Computed values

compound & system & method & remark & nuclear quadrupole coupling constant C_Q of ¹⁷O [MHz] \\
\hline
amorphous InGaZnO4 of low density (4.75 g/cm³) & O atom (bonded to 1 In, 1 Ga and 2 Zn; 2.61 Å from the defect) at an O vacancy (charge +2; the missing O was bonded to 1 In, 1 Ga and 2 Zn; nearest metals Zn at 2.0 Å, Ga at 2.1 Å, Zn at 2.1 Å, In at 2.9 Å and Zn at 3.1 Å) & HSE06 on r²SCAN geometries & such values missed their lab check; a learned potential made the glass & 2.99 \\